First-principles data

[r²SCAN] Pa2FePt3Si4 (P-4m2): Drude plasma energy ħΩ_p = 2.25 eV, root-mean-square Fermi velocity = 3.09 ×10⁵ m/s, ρ0 × λ = 32.4 ×10⁻¹⁶ Ω m², minimum unscreened plasma frequency = 1.79 eV, highest plasma frequency ωp in any direction = 2.46 eV, ρ × λ (best axis) = 27.4 ×10⁻¹⁶ Ω m²